First-principles data

We ran r2SCAN+rVV10 on LaFeP in P4/nmm and found that its La-5d N(E_F) per eV per La atom is 0.30, its La-4f N(E_F) per eV per La atom is 0.028, its Fe-3d N(E_F) per eV per Fe atom is 0.26 and its P-3p N(E_F) per eV per P atom is 0.041.